Formula	Space group	System	Theory	Remark	Calculated VBM–CBM gap [eV]
GeHfO4	P21/c	-	PBEsol0+SOC	-	5.1
CaY2Pt3	P4/mmm	-	HSE06	-	0.0
CdGa4Bi4Te	R3m	biaxially strained by +3% in the (11-20) plane	PBEsol	-	0.0
Mg2CdZnSe4	P-4m2	biaxially strained by -2% in the (110) plane	HSE06	-	2.7
La4Ni3PtBi4	P-43m	-	revTPSS	doubtful: the gap is so narrow that the bands may be crossed or inverted	0.1
C2H3AgClN	P21/m	-	TASK	-	4.1
Zr4CN3	P2/m	-	HSE06	-	0.0
TaNiSi	F-43m	at 5 GPa	HSE12s	-	0.0
ZrMoS3Te	P3m1	-	HISS	-	0.0
BeCdSi2As4	I-4	-	HSE06	-	1.8
ZrPtS4	C2/m	-	r2SCAN+D3(BJ)	-	0.7
HfZrCN	I41md	-	PBEsol	-	0.0
Pd2AuZn3	P4/mmm	biaxially strained by +1.5% in the (001) plane	optB86b-vdW	-	0.0
SnPbSeTe	Pmn21	-	HSE06	-	1.0
TiSiO4	I-4m2	-	HSE06	-	3.6
InAl5P4Bi2	P3m1	-	HSE06	-	0.0